Computed values

[GGA-PBEsol] MgPb₃S₄ in R3̄m (remark: doubtful: the gap is so narrow that the bands may be inverted): hole mass (harmonic mean over directions) = 0.178 m_e
[GGA-PBEsol] Mg6SeS2Te3 in P31m, +0.5% biaxial strain in the (0001) plane (remark: doubtful): hole mass (harmonic mean over directions) = 0.470 m_e